HSE06 hybrid DFT predicts that a complex of Hf substituting for Zr and Mg substituting for Zr in m-zirconium dioxide (charge -1, spin 1/2, about C1 symmetry, nucleus: Zr with 7 O at 2.05 to 2.26 Å, 4.73 Å from the atom with the most spin) (remark: this charge is never the stable one) has an e²qQ/h (⁹¹Zr) of -25.3 MHz, a quadrupole asymmetry parameter of 0.48 and a N↑ − N↓ in the atom's Voronoi cell of 0.001 electrons.